{"compound": "tetragonal Ni₃Rh₅", "space_group": "No. 119", "method": "HSEsol", "calculated band gap E_g [eV]": 0.00}
{"compound": "trigonal PtNbHfS₆", "space_group": "No. 156", "system": "-1% [11-20] uniaxial strain", "method": "HSE06+D3(BJ)", "calculated band gap E_g [eV]": 0.00}
{"compound": "monoclinic Bi₂AgF₈", "space_group": "No. 12", "method": "optB88-vdW", "calculated band gap E_g [eV]": 0.00}
{"compound": "orthorhombic ZnHg₃S₂Se₂", "space_group": "No. 35", "system": "-3% uniaxial deformation along [100], cell otherwise fixed", "method": "DFT-HSE06", "calculated band gap E_g [eV]": 0.66}